{"formula": "monoclinic Ge3Si5", "sg": "Cm, no. 8", "case": "+2% uniaxial strain parallel to [100]", "xc": "PET-OMAD-S (machine-learned potential)", "strain energy [meV atom⁻¹]": 3.478, "σ_uniaxial (tensile > 0) [GPa]": 2.668}